Simulation summary

formula & space group & method & result \\
\hline
Ga2(HPO3)3 & P6_3/m & DFT-r2SCAN & B/G 1.54; longitudinal wave velocity 4.53 km/s; transverse acoustic velocity 2.67 km/s; Debye velocity 2.96 km/s; characteristic Debye temperature Θ 389 K; κph,min 1.1 W/m·K \\
Ba3Au4P2 & C2/m & r2SCAN+rVV10 & Ba 5p orbital occupancy per atom 6.0; EF-referenced center of mass of the occupied Ba 5p partial DOS -13.62 eV; Au 5d orbital occupancy per atom 9.7; EF-referenced center of mass of the occupied Au 5d partial DOS -4.65 eV; P 3p orbital occupancy per atom 4.4; EF-referenced center of mass of the occupied P 3p partial DOS -2.82 eV \\
InCrSe2 & R-3m & DFT-HSE06 & calculated E_gap 0.00 eV \\
Au2Zn3Ga & Pmc21 & DFT-r2SCAN & width of the energy range where the principal components of Re ε differ in sign 0.00 eV; average imaginary part of the interband relative permittivity (800–2500 nm) 80 \\
FeIn2O4 & I4_1/amd & r2SCAN+U shifted to the HSE06 gap & calculated absorption threshold measured from the band-gap energy 1.69 eV; direct optical absorption onset E_onset at 10 μm⁻¹ 4.07 eV; α_direct at λ = 589 nm 0.019 per μm; ideal solar cell efficiency for a 0.5 μm thick absorber with direct absorption only 2.7 % \\
Cs3F5 & Fdd2 & DFT-r2SCAN & conduction-band density-of-states effective mass 15 m_0; electron effective density of states (Nc) at 300 K 1.4e+21 per cm³; energy distance to the next-lowest conduction band with the same spin orientation 0.00 eV; hole effective mass 27 m_0; hole density-of-states effective mass 15 m_0; valence band effective density of states Nv at 300 K 1.5e+21 per cm³ \\
TiIr4Zn2In & P4/mmm & DFT-r2SCAN & stiffness coefficient c11 374 GPa; stiffness coefficient c12 128 GPa; stiffness coefficient c13 188 GPa; stiffness coefficient c33 306 GPa; stiffness coefficient c44 125 GPa; stiffness coefficient c66 77.5 GPa \\
K6Na2MnW6O24·12H2O & R-3m & DFT-HSE06 & calculated direct band gap 4.03 eV; calculated Eg^SOC 4.01 eV \\
ScHfPt4Si2 & Amm2 & DFT-r2SCAN & mean atomic volume 15.9 Å3/atom \\
Cs2NiAs2 & Cmcm & r2SCAN+rVV10 & Vzz at the Ni nucleus -4.84 ×10²¹ V/m²; η of the EFG at Ni 0.30; magnitude of the Ni quadrupole coupling constant 18.9 MHz; highest Ni NQR frequency 9.62 MHz; Vzz at the As nucleus 18.3 ×10²¹ V/m²; η of the EFG at As 0.06 \\
Ta3VMn2 & P4/mmm & DFT-r2SCAN & mean atomic volume 14.7 Å3/atom \\
SrPd2P4 & Fddd & DFT-r2SCAN & ΔHf -0.71 eV per atom \\
BaAu11Zn & C2/m & DFT-r2SCAN & calculated Eg^SOC 0.00 eV \\
Ca8In2Si & Immm & DFT-r2SCAN & mean atomic volume 31.5 Å3/atom \\
C30H24O4P2 & P-1 & r2SCAN+rVV10 & conduction-band density-of-states effective mass 11 m_0; electron effective density of states (Nc) at 300 K 8.6e+20 per cm³; ΔE to next CB 0.03 eV; hole effective mass 26 m_0; hole density-of-states effective mass 14 m_0; valence band effective density of states Nv at 300 K 1.3e+21 per cm³ \\
ZrNb4Mn5 & P4/mmm & DFT-r2SCAN & magnetic moment at the Zr site -0.67 μ_B \\
Y3ZrO & Pm-3m & DFT-r2SCAN & ΔHf -1.16 eV per atom \\
YAg2InO4 & P-3m1 & r2SCAN shifted to the HSE06 gap & long-wavelength limit of the optical refractive index n∞ 2.11; ε∞ 4.44; 589 nm refractive index 2.18; birefringence in the long-wavelength limit 0.078; double refraction for 589 nm light 0.101; direct optical absorption onset E_onset at 1 μm⁻¹ 3.54 eV \\
Fe3Pd2Pt & Cmmm & DFT-r2SCAN & Vzz at the Pd nucleus 3.56 ×10²¹ V/m²; η of the EFG at Pd 0.08; magnitude of the Pd quadrupole coupling constant 56.9 MHz; highest Pd NQR frequency 17.0 MHz \\
Gd5O4(TeO3)2I3 & C2/m & DFT-r2SCAN & net magnetization 0.00 μ_B/atom \\
CdAlSbTe & R3m & r2SCAN+rVV10 & conduction-band density-of-states effective mass 0.11 m_0; electron effective density of states (Nc) at 300 K 8.6e+17 per cm³; ΔE to next CB 0.38 eV; hole effective mass 0.42 m_0; hole density-of-states effective mass 1.0 m_0; valence band effective density of states Nv at 300 K 2.7e+19 per cm³ \\
KCuUS3 & Cmcm & DFT-r2SCAN & magnitude of the Cu quadrupole coupling constant 3.81 MHz; highest Cu NQR frequency 1.94 MHz \\
NbRuRhPt & Pmmm & DFT-r2SCAN & plasma frequency ωp 5.51 eV; RMS Fermi velocity 6.17 ×10⁵ m/s; product of resistivity and mean free path 10.5 ×10⁻¹⁶ Ω m²; ωp,min 5.09 eV; Drude plasma energy (maximum over directions) 6.11 eV; ρ0λ along the best axis 8.60 ×10⁻¹⁶ Ω m² \\
Rb2Pb2USe6 & C2/m & r2SCAN+rVV10 shifted to the HSE06 gap & long-wavelength limit of the optical refractive index n∞ 2.56; ε∞ 6.57; 589 nm refractive index 3.05; birefringence in the long-wavelength limit 0.400; double refraction for 589 nm light 0.854; direct optical absorption onset E_onset at 1 μm⁻¹ 2.23 eV \\